Q: What does r²SCAN+rVV10 give for KAuI2Br2 [P21/c]?
A: The average Bader charge of K is 0.87 e, the average Bader charge of Au is 0.31 e, the average Bader charge of I is -0.20 e and the average Bader charge of Br is -0.39 e.

Task: estimate the r²SCAN result for AlCrSe3 [Pnma].
Answer: average Bader charge of Al 2.23 e, average Bader charge of Cr 1.28 e and average Bader charge of Se -1.17 e

Task: estimate the r²SCAN result for Ni8Ir [I4/mmm].
Answer: average Bader charge of Ni 0.06 e and average Bader charge of Ir -0.52 e

Task: estimate the r²SCAN result for CoAu2Zn5 [I4/mmm].
Answer: average Bader charge of Co -0.03 e, average Bader charge of Au -0.63 e and average Bader charge of Zn 0.26 e